Calculated properties

| crystal | case | theory | remark | principal ²⁰⁷Pb hyperfine coupling constant of smallest magnitude [MHz] | principal ²⁰⁷Pb hyperfine value, middle in magnitude [MHz] | ²⁰⁷Pb hyperfine tensor eigenvalue largest in absolute value [MHz] |
|---|---|---|---|---|---|---|
| alpha-aluminium oxide | Pb_Al, charge 0, spin 1/2, about C3 symmetry, nucleus: Pb with 6 O at 2.10 to 2.33 Å, part of the defect and with the most spin | DFT-HSE06 | the isotropic part lacks core polarization | 42409 | 42409 | 42539 |